With ωB97X-D3(BJ), we obtain for gaseous benzotriazole⁻ (doublet, anion of: benzotriazole) (remark: more diffuse functions might bind the anion more; the ion is at best metastable) a lowest Hirshfeld spin population on one N atom that bears no H of 0.07 and a highest Hirshfeld spin population on one N atom that bears no H of 0.33.